| Formula | Case | Theory | Mean length of the Si atom's bonds to the host (in the third atomic layer) [Å] | Mean length of the Si atom's bonds to the host (in the fifth atomic layer) [Å] | Mean length of the Si atom's bonds to the host (in the seventh atomic layer) [Å] | Mean length of the Si atom's bonds to the host (in the ninth atomic layer) [Å] |
|---|---|---|---|---|---|---|
| clean GaAs(001)-c(4×4)β, strained by +3.0% in its plane | neutral Si atom on Ga's site, 1.35 nm² cell | r2SCAN+rVV10 | 2.39 | 2.42 | 2.41 | 2.42 |